Simulation summary

crystal  symmetry  case  method  remark  density of states within about 0.4 eV of the Fermi energy [states/eV per atom]
La4Rh3  I-43d  neutral Rh vacancy, 28-atom cell  r2SCAN  doubtful: the average over energy may be far from the value at the Fermi level itself, and can even change the other way  0.610